Computed values

Compound & Case & Theory & Remark & Result \\
\hline
SnO2 (P42/mnm) with Pb on 4.17% of the Sn sites (1.1×10²¹ cm⁻³) & periodic array of neutral dopants, at the undoped r2SCAN lattice, no spin-orbit coupling & HSE06 on r2SCAN geometries & not checked against measurements & band velocity relative to the undoped band's (corrected for the array's band folding, conduction band, at the level that one electron per dopant would reach) 0.97; spectral weight kept by the unfolded band (conduction band, at the level that one electron per dopant would reach) 83 %; share of the band on Pb (conduction band, at the level that one electron per dopant would reach) 14 %; share of the band on the replaced atom before doping (conduction band, at the level that one electron per dopant would reach) 2.3 % \\
4H-polytype SiC, (0001) surface with bilayer steps, remaining dangling bonds terminated by H & reaction N2(g) → N2* (addition to dangling bonds; one N atom bonds to each site) at two neighbouring atoms of a step's edge (bare C and bare C), 2.62 nm² cell & r2SCAN+rVV10 & its electronic state is in doubt & zero-point correction to the activation barrier (from the adsorbed state) -0.01 eV; zero-point correction to the transition-state energy (relative to the separated reactants) 0.01 eV \\
Sc + Rb system (two neutral atoms in free space) & lowest electronic state found, relative to the separate atoms & scalar-relativistic CCSD(T) & not checked against measurements & interaction energy (2.6 Å apart) 1.001 eV; interaction energy (2.8 Å apart) 0.677 eV; interaction energy (3 Å apart) 0.489 eV \\
gaseous Cu(vtms) & name: (vinyltrimethylsilane)copper & ωB97M-V//ωB97X-D3(BJ) & - & change in the cation's energy on relaxing from the neutral's geometry (the cation is rearranged) -0.50 eV; change in the anion's energy on relaxing from the neutral's geometry (the anion is in loosely held pieces) -0.68 eV \\
gas-phase reaction AlH2(SiH3) → AlH(SiH3) + H & - & r2SCAN-D4//PBE0-D3(BJ) & not checked against measurements & bond dissociation enthalpy at 298 K 328.7 kJ/mol \\
OSG (SiCOH) with one methyl group per Si atom (modeled as Si22C22O33H66) & reaction Si-O + NH3 → Si-NH2 + H-O of one molecule with one Si-O bond, at one 1.63 Å bond picked for a low transition state, with the attacked Si bonded to 3 O and 1 C, and the leaving O to 2 Si at an angle of 140° to the bond, at the transition state & r2SCAN+rVV10 & the glass is a bond-switching model & distance from the attacked Si to the leaving O 2.56 Å; distance from the attacked Si to the molecule's N 1.84 Å; distance from the molecule's N to the transferred H 1.04 Å; distance from the leaving O to the transferred H 1.78 Å \\
the reaction Si2H6* → SiH3SiH2* + H* on Si-terminated tetragonal MoSi2(112) precovered with 7.3 O per nm² & 1.24 nm² cell & RPBE//rev-vdW-DF2 & the layer has a lower arrangement that the search missed; the surface itself rearranges; counts from the reactant's rearranged layer; may include a further rebuilding of the surface; a lower path may have been missed; any barrier to entering the layer is left out & energy of the transition state relative to the gas-phase reactant 0.65 eV \\
one bismuth atom on an unsupported 1H-WS2 monolayer with a pair of sulfur vacancies stacked directly above one another in the two faces & - & HSE06+rVV10 on r2SCAN+rVV10 geometries & the same calculation in r2SCAN+rVV10 missed its lab check; a lower state that displaces an atom of the sheet isn't counted & binding energy (at its deepest site, against the free atom, positive if bound) 2.74 eV; energy relative to an adatom on the pristine sheet (at its deepest site) -2.42 eV \\